compound, system, theory, shortest bond from adsorbate O to surface Ru [Å], largest change in C-O bond length on adsorption [Å], largest change in C-H bond length on adsorption [Å], largest change in O-H bond length on adsorption [Å]
ethanol on the clean Ru(0001) surface, "coverage 0.99 per nm², intact", r2SCAN+rVV10, 2.25, 0.028, 0.012, 0.010